Computed values

tetragonal Zr4AuGe (P4/mcc), (101) facet, 4.2 Å film / HSE06 / calculated E_g 0.0 eV
FePd5, (010) surface slab, about 11 Å thick, with Ni for the outermost Pd / HSE03 / calculated E_g 0.0 eV
hexagonal Mg5Zn (P-6m2), (11-20) facet, 7.8 Å film / HSE06 / calculated E_g 0.0 eV
FePt2Ni (C2/m) / HSE12s (remark: doubtful: the cell isn't fully relaxed) / calculated E_g 0.0 eV